First-principles data

Zr in place of Hf at the 180° domain wall on (010) in polar orthorhombic (Pca21) Hf0.5Zr0.5O2, with the tetragonal pattern kept and the polar layers in register, cations ordered in planes that alternate along c, at +1% biaxial strain across the polar axis, charge 0, defect at (0, 0, 0) of the non-polar parent's cell, one defect per 53 Å² of wall, wall moving with oxygen staying in its cation tetrahedron
functional: PBEsol on r2SCAN+rVV10 geometries
remark: not checked against measurements
energy barrier for the domain wall to step through the defect in the easier direction: 0.136 eV
activation energy of the single wall step that crosses the defect, taken in the harder direction: 0.158 eV
ΔE_barrier for the DW to pass the defect, overall, easier direction: 0.195 eV
ΔE_barrier for the DW to pass the defect, overall, harder direction: 0.197 eV
domain-wall motion barrier without the defect, for the same wall area: 0.179 eV

N-doped 180° (010) domain wall (N on the O site) in the polar orthorhombic Pca2_1 phase of HfO2, with the tetragonal pattern reversed and the polar layers in register, which is locally Pbca, at +1% biaxial strain across the polar axis, charge -1, defect at (0.25, 0.25, 0.25) of the non-polar parent's cell, 4-fold O site, one defect per 53 Å² of wall, wall moving with oxygen crossing the cation plane
functional: r2SCAN+rVV10
remark: not checked against measurements; uncorrected for its images' field, which can attract the wall
energy barrier for the domain wall to step through the defect in the easier direction: 0.885 eV
activation energy of the single wall step that crosses the defect, taken in the harder direction: 0.891 eV
ΔE_barrier for the DW to pass the defect, overall, easier direction: 0.953 eV
ΔE_barrier for the DW to pass the defect, overall, harder direction: 0.964 eV